Calculated properties

Formula	Space group	Case	Method	Energy of formation [eV]
Hf2Zr3MoN6	P31m	neutral V_Hf, 36-atom cell, μi = μi(pure element)	r²SCAN	4.9